Simulation summary

A Zn atom (bonded to 4 O at 1.90 to 2.01 Å) in amorphous InGaZnO4 of low density (5.24 g/cm³) (defect-free, quenched sample 3) was studied in r2SCAN with semicore states (remark: such values missed their lab check; a learned potential made the glass), where its nuclear quadrupole coupling constant C_Q of ⁶⁷Zn equals -14.7 MHz.

A Zn atom (neighbours O at 1.94, 1.95, 1.97 and 2.23 Å; nearest metal Zn at 3.03 Å; 2.9 Å from the defect) at interstitial H (charge +1; as a hydroxyl; nearest metals Zn at 2.6 Å, Zn at 2.6 Å, In at 2.6 Å, Zn at 2.8 Å and Zn at 2.8 Å) in In-Ga-Zn oxide (amorphous, 5:1:6 metal atomic ratio) was studied in HSE06 on r2SCAN geometries (remark: such values missed their lab check; a learned potential made the glass; includes a lasting rearrangement of the glass), where its nuclear quadrupole coupling constant C_Q of ⁶⁷Zn equals 25.9 MHz and its quadrupole asymmetry parameter η equals 0.17.

A Zn atom (bonded to 5 O at 1.94 to 2.39 Å) in amorphous ternary oxide containing gallium and zinc in a mole ratio of 1 to 1 (sample 1, generated by quenching, no defect introduced) was studied in HSE06 on r2SCAN geometries (remark: such values missed their lab check; a learned potential made the glass), where its nuclear quadrupole coupling constant C_Q of ⁶⁷Zn equals -10.2 MHz.

A Zn atom (bonded to 4 O at 1.97 to 2.11 Å) in amorphous In-Ga-Zn oxide (In:Ga:Zn = 1:3:2) (defect-free, quenched sample 4) was studied in HSE06 on r2SCAN geometries (remark: such values missed their lab check; a learned potential made the glass; the sign means little, as η is near 1), where its nuclear quadrupole coupling constant C_Q of ⁶⁷Zn equals 15.2 MHz.

A Zn atom (bonded to 4 O; 3.78 Å from the defect) at an O vacancy (charge +2; the missing O was bonded to 1 Ga and 3 Zn; nearest metals Zn at 2.2 Å, Zn at 2.4 Å, Ga at 2.4 Å, Zn at 2.6 Å and Ga at 3.1 Å) in amorphous In-Ga-Zn oxide (In:Ga:Zn = 1:1:4) was studied in r2SCAN (remark: such values missed their lab check; a learned potential made the glass), where its nuclear quadrupole coupling constant C_Q of ⁶⁷Zn equals -5.8 MHz and its quadrupole asymmetry parameter η equals 0.86.

Within r2SCAN, a Zn atom (bonded to 3 O; 2.96 Å from the defect) at interstitial H (charge -1; as a hydroxyl; nearest metals Ga at 2.4 Å, Zn at 2.5 Å, Zn at 2.5 Å, Zn at 2.6 Å and Zn at 3.0 Å) in amorphous ternary oxide containing gallium and zinc in a mole ratio of 1 to 5 (remark: such values missed their lab check; a learned potential made the glass; it may ionize in a larger cell; metals trap two of the electrons, and in HSE06 such forms are almost never as stable as charge +1; includes a lasting rearrangement of the glass) is found to have a nuclear quadrupole coupling constant C_Q of ⁶⁷Zn of 54.3 MHz and a quadrupole asymmetry parameter η of 0.28.

Within HSE06 on r2SCAN geometries, a Zn atom (bonded to 4 O; to 5 O without the defect; 3.53 Å from the defect) at an O vacancy (charge +2; the missing O was bonded to 2 In and 1 Ga; nearest metals In at 2.2 Å, In at 2.5 Å, Ga at 3.0 Å, Ga at 3.1 Å and In at 3.3 Å) in In-Ga-Zn oxide (amorphous, 3:1:2 metal atomic ratio) (remark: such values missed their lab check; a learned potential made the glass; includes a lasting rearrangement of the glass) is found to have a nuclear quadrupole coupling constant C_Q of ⁶⁷Zn of -28.6 MHz.

Within r2SCAN, a Zn atom (bonded to 4 O; 3.07 Å from the defect) at interstitial H (charge -1; as a hydroxyl; nearest metals Zn at 2.5 Å, Ga at 2.8 Å, In at 2.8 Å, In at 3.0 Å and In at 3.0 Å) in In-Ga-Zn oxide (amorphous, 2:1:1 metal atomic ratio) (remark: such values missed their lab check; a learned potential made the glass; it may ionize in a larger cell; metals trap two of the electrons, and in HSE06 such forms are almost never as stable as charge +1) is found to have a nuclear quadrupole coupling constant C_Q of ⁶⁷Zn of 25.3 MHz and a quadrupole asymmetry parameter η of 0.40.

Within HSE06 on r2SCAN geometries, a Zn atom (bonded to 4 O at 1.93 to 2.07 Å) in amorphous In-Ga-Zn oxide (In:Ga:Zn = 1:1:2) (defect-free, quenched sample 1) (remark: such values missed their lab check; a learned potential made the glass) is found to have a nuclear quadrupole coupling constant C_Q of ⁶⁷Zn of 27.1 MHz.